DFT results

r2SCAN with HSE06's shift predicts that amorphous Ti₀.₅₈Zn₀.₂₇Ta₀.₁₅O₁.₈ (remark: a learned potential made the glass) has a calculated optical band gap (Tauc) of 4.16 eV and an optical constant n at 633 nm of 2.262.
r2SCAN+D3 gives amorphous Ge24Sb12Se64 (remark: a learned potential made the glass) a ΔE_form of -0.191 eV atom⁻¹.